Calculated properties

Calculations on Zr₂Rh₆B in Fm-3m with DFT-r2SCAN yield a CIELAB lightness L* of 76, a redness (a*) of 2, a CIELAB b* of -5 and a CIELAB chroma of 5.